DFT results

## BeAl2Te4 (I-4)
HSE06 results
calculated widest gap in the density of states around E$_F$: 2.502 eV
calculated energy of the lowest unoccupied state relative to the highest occupied state: 2.502 eV

## AgNCO (R-3), neutral O vacancy, 24-atom cell
r2SCAN+D4 results
calculated widest gap in the density of states around E$_F$: 3.119 eV
calculated energy of the lowest unoccupied state relative to the highest occupied state: 3.119 eV

## ilmenite-type ZnSiO$_3$ (#148), Ir$_{\mathrm{Si}}$ center, 1 of 8 replaced
r2SCAN0 results
remark: doubtful: the run may have ended in a false, metastable or unconverged electronic or spin state
calculated widest gap in the density of states around E$_F$: 3.727 eV
calculated energy of the lowest unoccupied state relative to the highest occupied state: 0.000 eV

## Ge3S2Se (P21/m)
M11-L results
calculated widest gap in the density of states around E$_F$: 1.052 eV
calculated energy of the lowest unoccupied state relative to the highest occupied state: 1.052 eV

## Sr3VSi2O8 (P-3m1)
HSE12s results
calculated widest gap in the density of states around E$_F$: 3.896 eV
calculated energy of the lowest unoccupied state relative to the highest occupied state: 3.896 eV
largest local spin magnetic moment μ$_{spin}$: 2.415 μB

## trigonal CdZn$_5$Te$_6$ (#156), In$_{\mathrm{Zn}}$ center (site 4 of 5), 1 of 15 replaced
HSE06 results
remark: doubtful: the run may have ended in a false, metastable or unconverged electronic or spin state
calculated widest gap in the density of states around E$_F$: 1.467 eV
calculated energy of the lowest unoccupied state relative to the highest occupied state: 0.000 eV

## SiAs$_2$, neutral V$_{\mathrm{Si}}$ center (site 2 of 2) in a sheet, periodic cell with 48 atoms
HISS results
calculated widest gap in the density of states around E$_F$: 1.195 eV
calculated energy of the lowest unoccupied state relative to the highest occupied state: 1.195 eV

## Fr2TlTaO4 (Imm2), neutral O vacancy (5-fold site), 32-atom cell
r2SCAN+D3(BJ) results
calculated widest gap in the density of states around E$_F$: 2.020 eV
calculated energy of the lowest unoccupied state relative to the highest occupied state: 1.813 eV

## rhombohedral graphite (C), Cl$_{\mathrm{C}}$ center, 1 of 50 replaced
HISS results
calculated widest gap in the density of states around E$_F$: 0.375 eV
calculated energy of the lowest unoccupied state relative to the highest occupied state: 0.000 eV
largest local spin magnetic moment μ$_{spin}$: 0.049 μB
lab value: undoped C (phase not stated): band gap = 5.48 eV (0 K, indirect)

## orthorhombic ordered In$_{0.375}$Ga$_{0.625}$P (#38), neutral V$_{\mathrm{Ga}}$ center (site 2 of 3), periodic cell with 32 atoms
r2SCAN+D4 results
calculated widest gap in the density of states around E$_F$: 1.402 eV
calculated energy of the lowest unoccupied state relative to the highest occupied state: 0.000 eV

## rhombohedral KNa$_2$BiBr$_6$ (#146)
r2SCAN+D4 results
calculated widest gap in the density of states around E$_F$: 4.017 eV
calculated energy of the lowest unoccupied state relative to the highest occupied state: 4.017 eV

## rhombohedral ordered GaP$_{0.625}$As$_{0.375}$ (#160)
HSE06 results
calculated widest gap in the density of states around E$_F$: 1.840 eV
calculated energy of the lowest unoccupied state relative to the highest occupied state: 1.840 eV